{"formula": "(110)-oriented tetragonal Cu2MgSnTe4 surface", "sg": "I-42m, no. 121", "case": "terminated by Cu2Te2 over MgSnTe2, from the bulk band edges", "xc": "HSE06", "ionisation energy [eV]": 5.75}
{"formula": "hexagonal BN", "case": "calcium dopant on a boron site", "xc": "HSE06", "zero-phonon line energy E_ZPL for capture of an electron by the defect with charge 0 [eV]": 3.20, "Franck–Condon shift for electron capture at charge 0 [eV]": 0.67, "emission maximum assuming radiative electron capture by a center of charge 0 [eV]": 2.53, "PL band width W(300 K) for electron capture by the 0 state [eV]": 0.68}
{"formula": "(010)-oriented orthorhombic Li2MgBr4 surface", "sg": "Cmmm, no. 65", "case": "terminated by Br over 2 Li, from the bulk band edges", "xc": "HSE06", "ionisation energy [eV]": 7.71}
{"formula": "wurtzite AlN", "sg": "P63mc", "case": "C on N's site next to a vacancy of Al", "xc": "r2SCAN", "remark": "C_N–v_Al(+5) can rearrange into a lower defect; C_N–v_Al(+5) may not be converged; C_N–v_Al can rearrange into a lower defect; C_N(+4) may not be converged; v_Al can rearrange into a lower defect", "binding energy of the complex (C_{N}^{••••} + V_{Al}^{•} ⇌ (C_{N}–V_{Al})^{•••••}, isolated defects minus complex) [eV]": 6.35}
{"formula": "(100)-oriented monoclinic Ba(SCN)2 surface", "sg": "C2/c, no. 15", "case": "terminated by S over C", "xc": "r2SCAN", "vertical relaxation of surface sulfur (negative towards the centre of the slab) [Å]": -0.01}
{"formula": "Sn2Sb2Se5", "sg": "P-3m1", "xc": "HSE06", "theoretical electronic band gap of a single layer [eV]": 0.51}
{"formula": "(010)-oriented orthorhombic Gd3GaO6 surface", "sg": "Cmc21, no. 36", "case": "terminated by 2 O over O, from the bulk band edges", "xc": "HSE06", "EA [eV]": 2.36}
{"formula": "(10-1)-oriented monoclinic Sr2VO(PO4)2 surface", "sg": "Cc, no. 9", "case": "terminated by 2 O over O, from the bulk band edges", "xc": "HSE06", "ionisation energy [eV]": 7.03}
{"formula": "trigonal Y2ScN3", "sg": "P-3m1, no. 164", "case": "nitrogen vacancy, site 2d at 1/3 2/3 0.85", "xc": "r²SCAN with HSE06 band edges", "remark": "further charges may be stable; Its formation energy is below zero at every Fermi level, so either the crystal takes up this defect in bulk, or a competing phase that would limit it isn't listed", "zero-phonon line energy E_ZPL for capture of an electron by the defect with charge +3 [eV]": 0.71, "Franck–Condon shift for electron capture at charge +3 [eV]": 0.45, "average phonon energy for electron capture in charge state +3 [meV]": 54, "lower bound on the Huang–Rhys factor S for electron capture in charge state +3": 8.3, "classical activation energy for non-radiative electron capture by a centre of charge +3 [eV]": 0.04}
{"formula": "Y2MoO3(SeO3)3", "sg": "P-1", "case": "V on Mo's site", "xc": "r²SCAN with HSE06 band edges", "unpaired electron number in the q = +2 state": 1, "unpaired electron number in the q = 0 state": 1, "unpaired electron number in the q = -1 state": 0.00}
{"formula": "inverse perovskite Sr3GeO", "sg": "Pnma, no. 62", "case": "lithium dopant on a strontium site, site 8d at 0.22 0.03 0.72, in the growth that favours it most", "xc": "r²SCAN+rVV10 with HSE06 band edges", "formation energy E_f of the defect with charge 0 for a Fermi level at the top of the valence band [eV]": 0.84, "formation energy E_f of the defect with charge -1 for a Fermi level at the top of the valence band [eV]": 0.84}
{"formula": "(010)-oriented orthorhombic MgHg2S3 surface", "sg": "Imm2, no. 44", "case": "terminated by HgS over MgS, from the bulk band edges", "xc": "r²SCAN+rVV10", "EA [eV]": 5.41}
{"formula": "trigonal Li3SmSb2", "sg": "P-3m1, no. 164", "case": "tin dopant on an antimony site, in the growth that favours it most", "xc": "r²SCAN with HSE06 band edges", "remark": "further charges may be stable", "formation energy E_f of the defect with charge -1 for a Fermi level at the top of the valence band [eV]": 0.20}
{"formula": "4H-SiC", "case": "sulfur dopant on a carbon site complexed with a sulfur dopant on a carbon site", "xc": "r2SCAN", "binding energy of the complex (S_{C}^{•} + S_{C}^{••} ⇌ (S_{C}–S_{C})^{•••}, isolated defects minus complex) [eV]": -0.90, "binding energy of the complex (S_{C}^{•} + S_{C}^{•} ⇌ (S_{C}–S_{C})^{••}, isolated defects minus complex) [eV]": -0.31, "binding energy of the complex (S_{C}^{×} + S_{C}^{•} ⇌ (S_{C}–S_{C})^{•}, isolated defects minus complex) [eV]": 0.01, "binding energy of the complex (S_{C}^{×} + S_{C}^{×} ⇌ (S_{C}–S_{C})^{×}, isolated defects minus complex) [eV]": 0.06}
{"formula": "(010)-oriented orthorhombic LiH2PO3 surface", "sg": "Pna21, no. 33", "case": "terminated by H over H (out of Li2H2), PO, O, O, H, Li2H (out of Li2H2) and O", "xc": "r2SCAN", "E − E_VBM of occupied surface states [eV]": 0.17, "direction-averaged surface stress (tensile positive) [N/m]": 0.1}
{"formula": "(210)-oriented monoclinic ZnGeN2 surface", "sg": "P21/c, no. 14", "case": "terminated by N over GeN (out of ZnGeN2), Zn (out of ZnGe), Ge (out of ZnGe), ZnN (out of ZnGeN2) and N, from the bulk band edges", "xc": "r2SCAN", "ionisation energy [eV]": 6.94}